Simulation summary

[DFT-r2SCAN] Ag2HgBr4 [I-4]: volume per atom = 31.8 Å³ per atom
[DFT-HSE06] In4As3PS8Se8 [C2]: computed energy band gap = 2.40 eV
[DFT-r2SCAN] Lu2SnCl2 [P-3m1] (remark: doubtful: it includes the strain energy of another functional's geometry): formation energy = -1.59 eV/atom
[HSEsol+SOC] BaSI(010) slab [C2/m], 6.4 Å thick: IP = 5.36 eV
[DFT-HSE06] KLi6TaO6 [R-3m], neutral K vacancy (V_{K}), 56-site supercell, all Δμ = 0 relative to the elemental phases (remark: doubtful: it includes the strain energy of another functional's geometry): formation enthalpy = 3.95 eV
[DFT-HSE06] Ge2N2O [Cm], substitutional W on the Ge site (W_{Ge}), sublattice concentration 1/12 (remark: doubtful: two programs disagree under PBEsol): highest spin moment of any atom = 0.853 μB
[r2SCAN+rVV10] Sr2P(11-20) slab [R-3m], 11.1 Å thick: γ_surf = 0.69 J m⁻²
[DFT (LDA)] Cd3Zn2S2Se3 [Cm], substitutional As on the Se site (As_{Se}) (next to 1 Cd and 3 Zn), sublattice concentration 1/9 (remark: doubtful): computed largest spacing between adjacent energy levels near the Fermi level = 0.360 eV
[DFT-PBEsol] YbRhIn5 [P4/mmm], neutral interstitial C (C_{i}), 28-atom supercell (remark: doubtful: the average over energy may be far from the value at the Fermi level itself, and can even change the other way): electronic DOS in a window of about ±0.4 eV centered on the Fermi energy = 1.046 states/eV per atom
[DFT-HSE06] Al4As3Sb [I212121], neutral Sb vacancy, 32-atom cell, from the pure elements (remark: doubtful: it includes the strain energy of another functional's geometry): formation enthalpy = 3.75 eV
[DFT-PBEsol] Hf6PtTe2 [P-62m]: lowest Γ-point phonon frequency excluding acoustic modes (imaginary reported as negative) = 73.91 cm-1
[BEEF-vdW] Sr3Cu2Ga7(100) slab [C2/m], 9.1 Å thick: computed energy band gap = 0.00 eV